DFT results

| formula | space group | system | functional | result |
|---|---|---|---|---|
| AlGaInN3 | Imm2, orthorhombic | under biaxial strain of +2.4% in the (001) plane | PBEsol | longest center-to-vertex distance in the N coordination polyhedron 2.145 Å; lattice strain Δd/d_0 of the (001) planes -2.995 % |
| ZrHfN2 | C2/m, monoclinic | uniaxial strain ∥ [100]: +1% | PBE | longest center-to-vertex distance in the N coordination polyhedron 2.327 Å; mean ε_trans -0.286 % |